Compound  Case  Method  Remark  Minimum Mg–C distance between central atom and ligand [Å]  Longest center-to-ligand Mg–C distance [Å]  Distance between Mg and N [Å]  Cp–Mg–N bond angle [deg]
gaseous MgCp(NHtBu)⁻  doublet, anion of: (tert-butylamido)(cyclopentadienyl)magnesium  ωB97X-D3(BJ)  the ion is at best metastable  2.439  2.482  1.963  135